Simulation summary

Calculations on an O atom (in CH3Cl3MoO; bonded to C and Mo) of the adsorbed product of the step O-MoCl4* + MeOH → O-MoCl3(OMe)* + HCl (earlier: MoCl5 binds at O-H and loses Cl as HCl) on α-cristobalite SiO2(101) with 4.9 single silanols per nm² (coverage 0.61 per nm²) with HSE06 ΔSCF on r²SCAN+rVV10 geometries (remark: its lab check passed, but had no case like this; the product may have lower forms) yield an EB(O 1s) (adsorbate-free surface E_vac = 0, calibrated to one experimental line) of 538.15 eV and an O 1s relative binding energy (substrate line set to zero) of 0.19 eV.
Calculations on a surface O atom (bonded to 4 Al; 3.5 Å below the surface's top heavy atom; O-Al 1.83 to 2.13 Å; one of 5 alike) of hydroxylated (1-102)-oriented α-Al2O3 slab with 4.1 singly coordinated and 4.1 bridging OH groups per nm² with HSE06 ΔSCF on r²SCAN+rVV10 geometries yield an O 1s CEBE (vs. vacuum, calibrated to one measured line) of 535.49 eV and an O 1s relative binding energy (substrate line set to zero) of -0.27 eV.
Calculations on an O atom (bonded to H and C, and to Hf of the surface; donating an H bond to O) of intact adsorbed MeOH on clean monoclinic HfO2(-111) surface (adsorbed at a surface density of 0.76 × 10¹⁴ per cm²) with PBEsol ΔSCF on r²SCAN+rVV10 geometries (remark: its lab check passed, but had no case like this) yield an EB(O 1s) (adsorbate-free surface E_vac = 0, calibrated to one experimental line) of 537.94 eV and an O 1s relative binding energy (substrate line set to zero) of 2.29 eV.
With r²SCAN ΔSCF on r²SCAN+rVV10 geometries, we obtain for an O atom (bonded to H and C, and to Ga of the surface; donating an H bond to O) of intact adsorbed hexafluoroacetylacetone (enol) on clean surface of InGaZnO4 in the amorphous phase (adsorbed at a surface density of 0.86 × 10¹⁴ per cm²) (remark: its lab check passed, but had no case like this; one small patch, and a learned potential made the glass; at best metastable, as a reacted form is lower; a bond of the surface opens) an EB(O 1s) (adsorbate-free surface E_vac = 0, calibrated to one experimental line) of 539.03 eV, an O 1s relative binding energy (substrate line set to zero) of 2.99 eV, an initial-state contribution to the substrate-referenced oxygen 1s binding-energy shift of 2.02 eV and a relaxation contribution to the O 1s chemical shift with respect to the substrate peak of 0.97 eV.
With RPBE ΔSCF on r²SCAN+rVV10 geometries, we obtain for an O atom (bonded to C) of gaseous acetaldehyde (MeCHO) (isolated molecule) an O 1s CEBE (vs. vacuum, calibrated to one measured line) of 538.43 eV and an O 1s CLS relative to O coordinated to 2 H in an isolated H2O molecule of -1.47 eV.